Simulation summary

| Formula | Space group | System | Method | Remark | Result |
|---|---|---|---|---|---|
| RhPt$_{2}$Bi$_{4}$ | - | (001)-oriented slab, film thickness ~12 Å, plane indexed on the ordered lattice, Sn replacing the outermost Bi atoms | HSE06 | - | theoretical energy band gap 0.00 eV |
| β-MoB$_{2}$ | - | - | LDA | - | density of states within about 0.4 eV of the Fermi energy 0.296 states/eV per atom |
| K$_{2}$N$_{2}$Cl | C2/m, monoclinic | (010) slab, slab thickness = 10.5 Å | HSE06 | - | theoretical energy band gap 0.00 eV |
| CoPd$_{12}$In$_{3}$ | P4/mmm, tetragonal | neutral missing indium atom (site 1 of 2), 32-atom supercell, elemental reference states | MACE-MPA-0 (machine-learned potential) | - | defect formation enthalpy ΔH$_{f}$ 3.26 eV |
| Al$_{2}$PSb | R3m, rhombohedral | (11$\bar{2}$0) slab, slab thickness = 6.2 Å | HSE06 | - | surface energy 0.70 J/m² |
| Y$_{4}$Se$_{3}$S | Pm$\bar{3}$m, cubic | bismuth substituting for yttrium (next to 6 Se), 1/16 substitution | PBEsol | - | substitution energy E$_{sub}$ 4.13 eV |
| Sr$_{2}$Au$_{2}$Bi | - | (110)-oriented slab, film thickness ~14 Å, plane indexed on the ordered lattice, Ca replacing the outermost Sr atoms | PBEsol | doubtful | electron work function 3.12 eV |
| Hf$_{5}$SSe$_{9}$ | P3m1, trigonal | neutral oxygen interstitial, 45-atom simulation cell | r2SCAN+D3(BJ) | - | largest host-atom relaxation distance 2.586 Å |
| GaAl$_{7}$As$_{4}$Sb$_{4}$ | R3m, rhombohedral | sulfur substituting for antimony (site 2 of 4), 1/12 substitution | HSE06 | doubtful: it includes the strain energy of another functional's geometry | substitution energy E$_{sub}$ 0.23 eV |
| Ba$_{2}$Y$_{2}$Bi$_{2}$S | I4/mmm, tetragonal | (100) slab, slab thickness = 7.7 Å | r²SCAN | - | density of states within about 0.2 eV of the Fermi energy 0.666 states/eV per atom |
| Mg$_{5}$Cd$_{3}$S$_{8}$ | P$\bar{4}$, tetragonal | gold substituting for cadmium (site 1 of 2), 1/6 substitution | HSE06 | - | theoretical largest spacing between adjacent energy levels near the Fermi level 2.338 eV; theoretical energy gap between occupied and unoccupied states 0.000 eV; net spin magnetization integrated over the cell 1 Bohr magnetons; largest atomic spin magnetic moment 0.275 Bohr magnetons |
| TaRu$_{3}$Co$_{2}$Al$_{4}$ | Amm2, orthorhombic | neutral missing ruthenium atom (next to 4 Al, 2 Co, 4 Ru and 4 Ta), 40-atom supercell, elemental reference states | PBEsol | - | defect formation enthalpy ΔH$_{f}$ 1.92 eV |
| SrIrGe$_{3}$ | I4mm, tetragonal | (100) slab, slab thickness = 8.9 Å | PBEsol | - | electron work function 3.98 eV |
| NiPS | Pca2$_{1}$, orthorhombic | - | r²SCAN | - | density of states within about 0.4 eV of the Fermi energy 0.570 states/eV per atom |
| TaSn$_{2}$PtSe$_{8}$ | Pm, monoclinic | - | rVV10 | - | density of states within about 0.4 eV of the Fermi energy 0.292 states/eV per atom |
| NbWMo$_{2}$C$_{2}$ | P2$_{1}$, monoclinic | - | SOGGA | - | density of states within about 0.4 eV of the Fermi energy 0.497 states/eV per atom |
| MnSe | I$\bar{4}$m2, tetragonal | iron substituting for manganese, 1/16 substitution | r2SCAN+rVV10 | - | net spin magnetization integrated over the cell 1 Bohr magnetons; largest atomic spin magnetic moment 4.361 Bohr magnetons |
| Sc2V2O7 | C2/m | (010) surface, 8.9 Å film | HSE06 | doubtful: the cells may differ in a second way, such as a distortion that only some of them made, so their differences needn't come from the stated change | theoretical energy band gap 2.23 eV |
| Cs$_{2}$CdGeTe$_{4}$ | I$\bar{4}$2m, tetragonal | (100) slab, slab thickness = 18.0 Å | TM | - | IP 5.15 eV |
| CsCu$_{2}$Cl$_{2}$I | P2$_{1}$/m, monoclinic | (100) slab, slab thickness = 7.1 Å | GAM | - | E$_{vac}$ − E$_{CBM}$ 2.22 eV |
| HfZrCN | P3m1, trigonal | tantalum substituting for hafnium (next to 6 C), 1/8 substitution | PBEsol | - | density of states within about 0.4 eV of the Fermi energy 0.264 states/eV per atom |
| InAl$_{2}$B$_{2}$As$_{5}$ | R3m, rhombohedral | (11$\bar{2}$0) slab, slab thickness = 3.8 Å | PBEsol | - | surface energy 0.41 J/m² |
| TiGeO$_{4}$ | P2$_{1}$/c, monoclinic | (001) slab, slab thickness = 9.8 Å | PBEsol+U | - | IP 6.78 eV |
| Sc$_{2}$CS | R$\bar{3}$m, rhombohedral | - | LDA | - | density of states within about 0.4 eV of the Fermi energy 0.095 states/eV per atom |
| TaPt$_{2}$Se$_{5}$Te | Cm, monoclinic | - | HSE06+D3(BJ) | doubtful: it includes the strain energy of another functional's geometry | formation energy from the elements -0.48 eV per atom |
| La$_{2}$Pd$_{2}$Au$_{3}$ | C2/m, monoclinic | neutral missing palladium atom, 28-atom simulation cell | r²SCAN | - | density of states within about 0.4 eV of the Fermi energy 0.483 states/eV per atom |
| Fr$_{3}$As | P6$_{3}$/mmc, hexagonal | (0001) slab, slab thickness = 17.0 Å | PBEsol | doubtful | electron work function 1.74 eV |
| TaSi$_{2}$C$_{3}$ | Cm, monoclinic | tungsten substituting for tantalum (site 2 of 2), 1/6 substitution | MACE-MPA-0 (machine-learned potential) | - | substitution energy E$_{sub}$ 0.73 eV |
| FePt$_{3}$ | P6$_{3}$/mmc, hexagonal | neutral hydrogen interstitial, Pt-rich environment, 24 atoms per supercell | r²SCAN | - | defect formation enthalpy ΔH$_{f}$ 0.60 eV |
| 4H(a)-TaSe$_{2}$ | - | ruthenium substituting for tantalum (site 1 of 3), 1/16 substitution | r2SCAN+D3(BJ) | doubtful: the cells may differ in a second way, such as a distortion that only some of them made, so their differences needn't come from the stated change | substitution energy E$_{sub}$ 0.70 eV |
| LaPtAs | P6$_{3}$/mmc, hexagonal | lead substituting for arsenic, 1/12 substitution | PBEsol | - | density of states within about 0.4 eV of the Fermi energy 0.316 states/eV per atom |
| Sc$_{3}$HfAl$_{8}$ | P3m1, trigonal | - | LDA | - | density of states within about 0.4 eV of the Fermi energy 0.545 states/eV per atom |